Calculated properties

Formula, Symmetry, System, Functional, Remark, Result
Sc2Cd, I4/mmm, -, MACE-MPA-0 (machine-learned potential), -, K_0 50 GPa
monoclinic Ba2GeSe2S2, "P2_1/m, No. 11", -, r2SCAN, -, calculated energy band gap 2.23 eV
orthorhombic In2AuSb, "Amm2, No. 38", -, HSE06, doubtful: it includes the strain energy of another functional's geometry, heat of formation -0.09 eV per atom
Cr2GaC MAX phase, "P6_3/mmc, No. 194", +1% uniaxial strain along [0001], r2SCAN, -, average Poisson strain -0.291 %
monoclinic Ca4Cd2As2BiSb, "Cm, No. 8", on the lattice of Ca4Mg2As2BiSb, r2SCAN, -, orientationally averaged effective hole mass (harmonic average) 0.345 mₑ
tetragonal CuGa2PS2, "I-4m2, No. 119", +1.5% uniaxial strain along [001], AM05, -, calculated energy band gap 0.51 eV
triclinic Ca2CrP3, "P-1, No. 2", -2% biaxial strain in the (001) plane, r2SCAN, -, unit-cell parameter a 5.942 angstrom; cell length b 6.083 angstrom; lattice constant c 7.540 angstrom; ρ_calc 3.128 g/cm3; mean nearest-neighbour (NN) spacing 2.411 angstrom; minimum first-shell distance around Cr 2.179 angstrom
rhombohedral MnCo2Al4, "R-3m, No. 166", -, PBEsol+DMFT, -, largest persistent d-electron local moment in the paramagnet 2.666 μB; max. instantaneous d moment 2.984 μB
Nb3Si5C8, P3m1, at 4 GPa, PBEsol, -, density of states within about 0.4 eV of the Fermi energy 0.350 states/eV per atom
Hf3Ni4, I4/mmm, -, MACE-MPA-0 (machine-learned potential), -, heat of formation -0.38 eV per atom
orthorhombic LaNi4Pb, "Cmmm, No. 65", -, SOGGA, -, density of states within about 0.2 eV of the Fermi energy 0.835 states/eV per atom
hexagonal In2PbC, "P6_3/mmc, No. 194", -, PET-OMAD-S (machine-learned potential), -, heat of formation 0.68 eV per atom
hexagonal Hf4AuHgC2, "P-6m2, No. 187", -, MACE-MPA-0 (machine-learned potential), -, stiffness matrix element C44 59.38 GPa; ν_H 0.298; polycrystalline P-wave velocity 4.060 km/s; transverse elastic wave velocity in the polycrystal 2.176 km/s; Debye temperature derived from elastic moduli 282.1 K
trigonal Mg3SSe2, "P3m1, No. 156", -, PBEsol, -, volume 24.9 Å³/atom
monoclinic TiV2NbO8, "P2/m, No. 10", at 5 GPa, LDA, -, net magnetic moment μ 0.21 Bohr magnetons per atom
cubic Sr2NiTaO6, "Fm-3m, No. 225", -, HSE12, -, calculated energy band gap 0.00 eV
monoclinic Cd5HgS3TeSe2, "Cm, No. 8", -2.4% biaxial strain in the (001) plane, SevenNet-0 (machine-learned potential), -, volume 28.5 Å³/atom
tetragonal VMoPd8, "P4/m, No. 83", -, SevenNet-0 (machine-learned potential), -, volume 15.1 Å³/atom
orthorhombic Pb4SSeTe2, "Cmmm, No. 65", -, r2SCAN, -, volume 31.7 Å³/atom
tetragonal InScAl2N4, "I-4m2, No. 119", -, HSE06, -, heat of formation -1.00 eV per atom
trigonal CsAgPtF6, "P312, No. 149", on the lattice of RbAgPtF6, PBEsol, -, stiffness matrix element C11 54.50 GPa; stiffness matrix element C12 51.52 GPa; stiffness matrix element C13 29.17 GPa; stiffness matrix element C33 28.29 GPa; stiffness matrix element C44 15.86 GPa
tetragonal MoTlOF2, "P4/mmm, No. 123", Pmmm order, BLYP, doubtful: it includes the strain energy of another functional's geometry, ΔE vs. P4/mmm order -0.022 meV per atom
CH5NO2, Pc, at 2 GPa, vdW-DF2, -, volume 8.2 Å³/atom
trigonal VSn3Se5Te3, "P3m1, No. 156", -, HSE06, -, density of states within about 0.4 eV of the Fermi energy 0.270 states/eV per atom; spin polarization P close to the Fermi level 13.05 %; highest spin moment of any atom 2.002 μB